Calculated properties

Calculations on fluorine at the carbon position in 4H-SiC (P63mc) (4H polytype, hexagonal (h) C site, neutral, 1 unpaired electron, F relaxed off the site) with r²SCAN + T-matrix (remark: not checked against measurements; leaves out scattering by the defect's spin or reorientation; rough, as a distortion around the defect is nearly unstable) yield a phonon-scattering resonance frequency f_res of 3.8 THz.

With r²SCAN + T-matrix, we obtain for Mg on C's site in C (Fd-3m) (charge +1, 3 unpaired electrons) (remark: not checked against measurements; leaves out scattering by the defect's spin or reorientation) a phonon-scattering resonance frequency f_res of 6.4 THz.

Calculations on Cr on B's site in cubic BAs (F-43m) (charge +1, 2 unpaired electrons) with HSE06 (partly with r²SCAN force constants) + T-matrix (remark: not checked against measurements; leaves out scattering by the defect's spin or reorientation; from a small supercell, whose images affect the defect strongly) yield a phonon-scattering resonance frequency f_res of 2.7 THz.

Calculations on gold at the aluminum position in corundum (Al2O3) (net charge -2, off-centre Au in the optimised geometry) with HSE06 (partly with r²SCAN force constants) + T-matrix (remark: not checked against measurements; the defect's scattering is probably a little low; a weak resonance can come from the cell's size) yield a phonon-scattering resonance frequency f_res of 2.3 THz.

With PBEsol (partly with r²SCAN force constants) + T-matrix, we obtain for phosphorus in an interstitial position in B1 N1 (F-43m) (charge state +1) (remark: not checked against measurements; the defect's scattering is probably a little low; a weak resonance can come from the cell's size) a phonon-scattering resonance frequency f_res of 5.4 THz.

With PBEsol (partly with r²SCAN force constants) + T-matrix, we obtain for iron in an interstitial position in zincblende GaAs (charge q = 0, 2S = 2) (remark: not checked against measurements; leaves out scattering by the defect's spin or reorientation) a phonon-scattering resonance frequency f_res of 3.4 THz.

With HSE06 (partly with r²SCAN force constants) + T-matrix, we obtain for Ta on Ge's site in zinc-blende GeSi (F-43m) (ordered model, charge -1, 2 unpaired electrons) (remark: not checked against measurements; leaves out scattering by the defect's spin or reorientation; from a small supercell, whose images affect the defect strongly; the real, disordered material conducts heat much less well) a phonon-scattering resonance frequency f_res of 2.0 THz.

With PBEsol (partly with r²SCAN force constants) + T-matrix, we obtain for a fluorine substitutional in diamond cubic Si (q = 0, S = 1/2, F displaced from the lattice site, akin to an interstitial–vacancy complex) (remark: not checked against measurements; leaves out scattering by the defect's spin or reorientation; rough, as its spin state depends on the k-points; rough, as an atom is too loosely held to be harmonic) a phonon-scattering resonance frequency f_res of 1.7 THz.